Q: What does r²SCAN+rVV10 give for the cadmium palladium telluride CdPd2Te6 (#12)?
A: The volume is 25.9 Å³/atom.

Q: What does DFT (r2SCAN) give for the sodium lithium hafnium nitride NaLi3Hf2N4 (#156)?
A: The density is 6.85 g/cm³ and the cohesive energy is 5.01 eV/atom.

Q: What does DFT (r2SCAN) give for the platinum gallium silicide PtGaSi (#166)?
A: The net magnetic moment is 0.00 μB/atom.

Q: What does DFT (r2SCAN) give for rhodium monotelluride (#194)?
A: The shear modulus is 39 GPa and the Young's modulus is 106 GPa.

Task: estimate the DFT (r2SCAN) result for the calcium cobalt silicide CaCoSi2 (#63).
Answer: bulk modulus 102 GPa

Q: What does band alignment (HSE06, as a correction to r²SCAN+rVV10) give for a (100) slab of Mg3Mn2C5N10 (#12) (against: CdTe)?
A: The barrier for electrons from CdTe by HSE06 at the most stable face is 2.61 eV, the barrier for holes from CdTe by HSE06 at the most stable face is -0.39 eV and the limiting barrier from CdTe by HSE06 is -0.39 eV.

Task: estimate the r²SCAN+U result for copper(II) niobate (#23).
Answer: shear modulus 82 GPa and Young's modulus 213 GPa

Task: estimate the DFT (r2SCAN) result for V_{Mg}⁰ in KMgBi intermetallic (#62).
Answer: change of the net moment by a vacancy 1.08 μB

Q: What does r²SCAN, against HSE06's band edges give for F on O's site in Na6Mg2Al2HfSnO12 (C2)?
A: The defect's donor level, below the conduction-band bottom is 0.52 eV and the defect's deepest level, from the nearer band edge is 0.52 eV.

Q: What does hybrid DFT (HSE06) give for In3AlS6 (I41/amd)?
A: The theoretical band gap is 2.33 eV.

Q: What does DFT (r2SCAN) give for the (110) surface of MnAuHg (I4mm)?
A: The surface energy is 0.70 J/m2.

Q: What does r²SCAN+rVV10 give for silicon(IV) oxide (#122)?
A: The formation energy is -3.04 eV/atom.
When SiO2 (alpha quartz, P3121) is measured, the formation enthalpy is -910.7 kJ/mol (single crystal, 298.15 K).

Q: What does a learned potential, harmonic, on a structure that the potential relaxed and DFT didn't give for Bi5GdGe6Te15 (#157)?
A: The lowest optical phonon at Γ (negative if imaginary) by a learned potential is -37 cm⁻¹, the highest phonon at Γ without the LO shift by a learned potential is 164 cm⁻¹, the lowest phonon among the waves that double the cell (negative if imaginary) by a learned potential is -25 cm⁻¹, the most imaginary phonon (negative, or 0 if there is none) by a learned potential is -37 cm⁻¹ and the top of the phonon spectrum by a learned potential is 165 cm⁻¹.

Q: What does r²SCAN+rVV10 give for AlVP4O14 (#14)?
A: The net magnetic moment is 0.00 μB/atom.

Q: What does DFT (r2SCAN) give for the potassium copper zinc telluride KCuZnTe2 (#119)?
A: The theoretical least direct gap is 1.34 eV and the theoretical band gap with spin-orbit coupling is 1.12 eV.

Q: What does DFT (r2SCAN) give for Hf2SiN4 (Fd-3m)?
A: The bulk modulus is 251 GPa.

Q: What does G0W0 with spin-orbit coupling give for Hg2Ag2SiSe3S2 (#5)?
A: The theoretical band gap is 1.21 eV.

Q: What does DFT (r2SCAN) give for zinc orthosilicate phase II?
A: The shear modulus is 47 GPa and the Young's modulus is 127 GPa.

Task: estimate the r²SCAN+rVV10 result for the lanthanum rhodium telluride La5RhTe4 (#194).
Answer: net magnetic moment 0.00 μB/atom

Q: What does DFT (PBEsol) give for CuAu5As (P4/mmm)?
A: The volume is 17.4 Å³/atom.

Task: estimate the DFT (r2SCAN) result for Ti3TaRu3Cu2 intermetallic (#107).
Answer: volume 14.3 Å³/atom

Task: estimate the DFT (r2SCAN) result for the hafnium zinc nitride Hf2ZnN (#63).
Answer: volume 14.9 Å³/atom

Q: What does DFT (r2SCAN) give for the copper nickel telluride CuNi2Te2 (#25)?
A: The formation energy is -0.07 eV/atom.

Q: What does the study of a defect (r²SCAN+rVV10, along one configuration coordinate) give for Sb_{Te} in B3 magnesium telluride?
A: The room-temperature width of the acceptor's emission band is 0.37 eV and the defect's Huang-Rhys factor is 15.4.

Task: estimate the r²SCAN+D4 result for trigonal GST147.
Answer: volume 31.9 Å³/atom

Q: What does r²SCAN+rVV10 give for Al6HgZr6C9Sb2 (#164)?
A: The density is 5.99 g/cm³, the cohesive energy is 6.20 eV/atom and the states at Fermi level is 0.11 per eV per atom.

Task: estimate the DFT (r2SCAN) result for a (101) slab of lanthanum iridium silicide LaIrSi3 (#107).
Answer: surface energy 1.44 J/m2

Task: estimate the DFT (r2SCAN) result for Zr6ON (R32).
Answer: shear modulus 66 GPa and Young's modulus 171 GPa

Q: What does DFT (r2SCAN) give for V_{O}⁰ in double perovskite TaHoEu2O6 (remark: 4f moments left out)?
A: The change of the net moment by a vacancy is 0.00 μB.

Task: estimate the r²SCAN+U result for ordered Hf0.5Ti0.5O2 (#13).
Answer: shear modulus 73 GPa and Young's modulus 193 GPa

Task: estimate the hybrid DFT (HSE06) result for the yttrium scandium tungsten nitride YScWN4 (#62).
Answer: theoretical band gap 3.13 eV

Q: What does DFT (r2SCAN) give for CaDyOs2Si2 (P4/nmm)?
A: The volume is 19.7 Å³/atom.